With TM, we obtain for the neutral Hf self-interstitial in intermetallic MgHfNi2Bi2 (Fdd2, #43) (24-atom cell) (remark: doubtful) a net spin moment of the cell of 0.462 μB and a largest spin moment on one atom of 0.166 μB.

Calculations on neutral antisite Au on the Pd sublattice in intermetallic ScPdAuZn (F-43m, #216) (32-atom cell, from the pure elements) with MACE-MPA-0 (machine-learned potential) yield a formation energy of 0.34 eV.

With DFT-PBEsol, we obtain for neutral antisite Cu on the Al sublattice (next to 5 Cu and 1 Ru) in intermetallic RuCu4Al5 (Cm, #8) (30-atom cell) a density of states within about 0.4 eV of the Fermi level of 0.350 states/eV per atom.

Calculations on the (11-20) face of strontium copper silicide (Sr2CuSi) (R3m, #160) (10.4 Å film) with DFT-r2SCAN yield a mean distance to the nearest neighbour of 2.714 Å, a distance between the film's outermost nuclei of 8.658 Å and a shortest distance between two atoms of 2.302 Å.

With DFT-r2SCAN, we obtain for the (110) face of niobium platinum silicide (NbPtSi) (Pnma, #62) (6.6 Å film) a surface energy of 2.31 J/m².

Calculations on TaNb6C2N5 (P-6m2, #187) with DFT-HSE06 yield a density of states within about 0.4 eV of the Fermi level of 0.292 states/eV per atom, a shear modulus (Hill average) of 220.4 GPa, a Young's modulus (Hill average) of 541.9 GPa, an elastic constant C11 of 619.9 GPa, an elastic constant C12 of 203.5 GPa and an elastic constant C13 of 127.0 GPa.

With DFT-r2SCAN, we obtain for intermetallic Pd7Al3 (110) (C2/m, #12) (15.4 Å film) a mean distance to the nearest neighbour of 2.510 Å, a distance between the film's outermost nuclei of 14.43 Å and a shortest distance between two atoms of 2.442 Å.

Calculations on the (001) face of hafnium vanadium germanide (HfVGe) (P4/nmm, #129) (7.2 Å film) with DFT (LDA) (remark: doubtful: it includes the strain energy of another functional's geometry) yield a surface energy of 2.48 J/m².